{"formula": "Si", "case": "Co interstitial, ground-state structure at each charge state q", "xc": "r2SCAN meta-GGA", "diagonal component of the isotropic elastic dipole tensor, P_11 = P_22 = P_33 (charge state +1, E_F at VBM, positive for lattice expansion) [eV]": 1.7}
{"formula": "AlAs", "case": "Ge on the Al site, ground-state structure at each charge state q", "xc": "DD-r2SCAN", "remark": "not checked against measurements", "triply degenerate eigenvalue of the elastic dipole tensor (q = 0, > 0 for dilatation of the crystal) [eV]": 2.5}
{"formula": "fluorite-type CoSi2", "sg": "Fm-3m", "case": "Zn on Co's site", "xc": "DFT (PBEsol)", "remark": "not checked against measurements", "principal value of the isotropic elastic dipole tensor, P (positive = expansive) [eV]": 8.5}
{"formula": "B2 RuAl", "sg": "Pm-3m", "case": "Pt on the Ru site", "xc": "r2SCAN meta-GGA", "remark": "not checked against measurements", "principal value of the isotropic elastic dipole tensor, P (positive = expansive) [eV]": 1.3}